Computed values

C$_8$H$_{16}$Ba$_2$O$_{14}$ (#2) by r2SCAN+rVV10 -> theoretical energy gap 4.98 eV
CuAu$_4$Al (#65) by hybrid DFT (HSE06) -> theoretical energy gap 0.00 eV
I₆In₂RbTi (P1, no. 1) by hybrid DFT (HSE06) -> theoretical energy gap 1.70 eV
BaCaZnBi2 (Cmc21) by hybrid DFT (HSE06) -> theoretical energy gap 0.36 eV
Rb$_3$VO$_3$S (#11) by hybrid DFT (HSE06) -> theoretical energy gap 4.38 eV
NiMnO$_2$F$_2$ (#13) by GW (G₀W₀@r2SCAN) -> theoretical energy gap 2.97 eV
K$_2$TcI$_2$Cl$_4$ (#12) by hybrid DFT (HSE06) -> theoretical energy gap 2.52 eV
Rb3IrF7 (Cm) by DFT (r2SCAN) -> theoretical energy gap 0.64 eV
RbTlIBr (#123) by hybrid DFT (HSE06) -> theoretical energy gap 3.20 eV
V4W3Mo4 (I4/mmm) by DFT (r2SCAN) -> theoretical energy gap 0.00 eV
Sc$_3$TiAl$_8$ (#160) by DFT (r2SCAN) -> theoretical energy gap 0.00 eV
CdIn$_4$As$_4$Se (#160) by GW (G₀W₀@HSE06) -> theoretical energy gap 0.51 eV
Cs$_4$HgSb$_2$ (#166) by hybrid DFT (HSE06) -> theoretical energy gap 1.43 eV
RbLiCe$_2$S$_4$ (#63) by hybrid DFT (HSE06) -> theoretical energy gap 2.60 eV
Na2LiNpI6 (R3) by r2SCAN+U -> theoretical energy gap 2.61 eV
CoFe2Se4 (C2/m) by hybrid DFT (HSE06) -> theoretical energy gap 0.00 eV